Calculated properties

gaseous SnF4(NMe3), name: tetrafluoro(trimethylamine)tin by binary-encounter-Bethe (BEB) theory on G0W0 levels//ωB97X-D3(BJ) (remark: not checked against measurements) → total electron impact ionisation cross-section at 15 eV 0.426 Å², total electron impact ionisation cross-section at 20 eV 3.63 Å², total electron impact ionisation cross-section at 30 eV 9.46 Å², total electron impact ionisation cross-section at 50 eV 15.3 Å², total electron impact ionisation cross-section at 70 eV 17.3 Å², total electron impact ionisation cross-section at 100 eV 17.8 Å²
intralayer interstitial W_i in unsupported monolayer WSi2N4 by HSE06 hybrid DFT (remark: the same atoms are lower as another defect; not checked against measurements) → binding energy of the free neutral atom to the sheet (positive if bound) -2.94 eV
single F atom interacting with a perfect free-standing graphene monolayer by transition-state theory on RPBE-D3(0) on r2SCAN+rVV10 geometries (remark: not checked against measurements; bonds of the sheet break open; the atom probably desorbs more easily than it passes; rough, by a factor of ten or more; no tunnelling) → decadic logarithm of the rate coefficient in s⁻¹ for surmounting the through-sheet barrier from the landing site at 25 °C -142.2, decadic logarithm of the rate coefficient in s⁻¹ for surmounting the through-sheet barrier from the landing site at 400 °C -56.0
Si vacancy near the SiO2/Si(111) interface, 4.0 Å into the Si from interface 1, at a site bonded to 4 Si by HSE06 hybrid DFT (remark: one site in one model; one charge is only metastable; a nearby site is lower; a lower state of another sort isn't counted; this method missed its lab check) → vertical trap level ET − EV(Si) for charge -1 → -2 1.32 eV, energy gained by relaxing the defect in charge state -2 from the geometry of charge state -1 0.18 eV, vertical trap level ET − EV(Si) for charge -2 → -1 0.79 eV, energy gained by relaxing the defect in charge state -1 from the geometry of charge state -2 0.36 eV, total mass-weighted displacement, -1/-2 4.4 amu^½ Å
amorphous indium gallium oxide with an atomic In:Ga ratio of 3:1, O atom (bonded to 3 In and 1 Ga; to 2 In and 1 Ga without the defect; 3.79 Å from the defect) at an O vacancy holding one H (charge +1; as H on metal; the missing O was bonded to 3 In and 1 Ga; nearest metals In at 2.1 Å, Ga at 2.2 Å, In at 2.2 Å, In at 2.5 Å and In at 3.4 Å) by r2SCAN meta-GGA (remark: not checked against measurements; a learned potential made the glass; without the cell's charged background, about 0.2 eV higher per unit of positive charge; with the core hole its sign may differ) → initial-state oxygen 1s core-electron binding energy minus its mean value in the film without defects 0.18 eV, initial-state contribution to the O 1s binding energy shift, referenced to the same atom with no defect present 0.09 eV
4H-carborundum (space group P6_3mc), S_{C}-Si_{C} associate, 4H polytype, charge 0, C1 symmetry by RPBE at r2SCAN's lattice → mean Si–Si distance (defect Si to 4 neighbours) 2.150 Å
wurtzite gallium mononitride (space group P6_3mc), Be_{Ga}-Mg_{Ga} associate, net spin 1 μB at charge -1 and 0 μB at charge -2 by HSE06 hybrid DFT (remark: the pair isn't bound at some charges) → (−2/−1) double acceptor level above the valence band 0.93 eV, (−2/−1) double acceptor level below the conduction band 2.28 eV
amorphous indium gallium oxide with an atomic In:Ga ratio of 1:5, O atom (bonded to 1 In and 2 Ga at 1.86 to 2.15 Å), defect-free, quenched sample 7 by HSE06 on r2SCAN geometries (remark: such values missed their lab check; a learned potential made the glass) → ¹⁷O quadrupole coupling constant (C_Q) 6.40 MHz